ZnVP2O7 (P2_1/c, monoclinic) was studied in r2SCAN+U, where its average electron effective mass equals 0.54 m₀.
Within r2SCAN+rVV10, K4Sn3Se8 (Ccce, orthorhombic) is found to have an average electron effective mass of 0.53 m₀.
Within r2SCAN+rVV10, NaZn2(SO3)2(OH)·H2O (P-1, triclinic) is found to have an average electron effective mass of 3.30 m₀.
Tl3ZrSb3S8 (R-3m, rhombohedral) was studied in r2SCAN+rVV10, where its average electron effective mass equals 0.20 m₀.
Mn(VO)2(PO4)2 (P2_1/c, monoclinic) was studied in r2SCAN+U, where its average electron effective mass equals 11.00 m₀.
Within r²SCAN, K2TeF6 (P4_2/mnm, tetragonal) is found to have an average electron effective mass of 6.00 m₀.
Within r2SCAN+rVV10, C10H20Cl2N2O2Si2 (P21/c) is found to have an average electron effective mass of 15.00 m₀.
Fe2VAl (Fm-3m, cubic) was studied in r²SCAN, where its average electron effective mass equals 0.42 m₀.
Within r²SCAN, sodium bifluoride (NaHF2) (I4/mcm, tetragonal) is found to have an average electron effective mass of 0.57 m₀.
Within HSE06, FeV2S4 (C2/m, monoclinic) is found to have an average electron effective mass of 1.40 m₀.
Cs2PuBr4Cl2 (C2/m, monoclinic) was studied in r2SCAN+rVV10, where its average electron effective mass equals 39.00 m₀.
Within r2SCAN+rVV10, Ca2AtBr3 (R-3m, rhombohedral) is found to have an average electron effective mass of 0.66 m₀.
Within r²SCAN, Tl3Cd2SnF9 (P-3m1, trigonal) is found to have an average electron effective mass of 1.20 m₀.
Na2Pb3Br8 (C2/m) was studied in r2SCAN+rVV10, where its average electron effective mass equals 0.53 m₀.
Within r2SCAN+rVV10, Pb(O2)Br2 (C2/m) is found to have an average electron effective mass of 22.00 m₀.
Within r²SCAN, Na2CO3 (C2/m) is found to have an average electron effective mass of 0.62 m₀.
C5H4BrClCuN (P2_1/c, monoclinic) was studied in r2SCAN+rVV10, where its average electron effective mass equals 10.00 m₀.
Mn2NbTe3 (P2_1/m, monoclinic) was studied in r2SCAN+rVV10, where its average electron effective mass equals 1.40 m₀.
Na2TlSn2Cl7 (Imm2, orthorhombic) was studied in r2SCAN+rVV10, where its average electron effective mass equals 0.47 m₀.
SmPuN2Br (P2_1/m, monoclinic) was studied in r²SCAN, where its average electron effective mass equals 12.00 m₀.
Within r²SCAN, SrMgGe2O6 (C2/c, monoclinic) is found to have an average electron effective mass of 0.42 m₀.
Within r2SCAN+rVV10, Cs5AsSe4F2 (Amm2, orthorhombic) is found to have an average electron effective mass of 0.92 m₀.
Within r²SCAN, LiHgGaF6 (P-31c) is found to have an average electron effective mass of 0.56 m₀.
Within r2SCAN+U, YCrF5 (P21/c) is found to have an average electron effective mass of 4.30 m₀.
AlSCl7 (Pc) was studied in r2SCAN+rVV10, where its average electron effective mass equals 19.00 m₀.
Within r²SCAN, MgZn2WN4 (I-42m, tetragonal) is found to have an average electron effective mass of 0.71 m₀.
BaHgF4 (C2/c, monoclinic) was studied in r²SCAN, where its average electron effective mass equals 0.68 m₀.
C4H26B14N4O26 (P-1, triclinic) was studied in r2SCAN+rVV10, where its average electron effective mass equals 0.97 m₀.
Within r²SCAN, Ti3O3N2 (Cm, monoclinic) is found to have an average electron effective mass of 1.40 m₀.
Within r2SCAN+rVV10, Ca3Ag2Br8 (C2/m) is found to have an average electron effective mass of 0.49 m₀.
Rb3HoTm2S6 (C2/m) was studied in r2SCAN+rVV10, where its average electron effective mass equals 0.52 m₀.
Rb2Ce2S5 (Cmce) was studied in r2SCAN+rVV10, where its average electron effective mass equals 21.00 m₀.